First-principles data

At the r2SCAN level, Gd3Si5 on Si(110), with segregated F shows an interface energy of -0.48 J/m².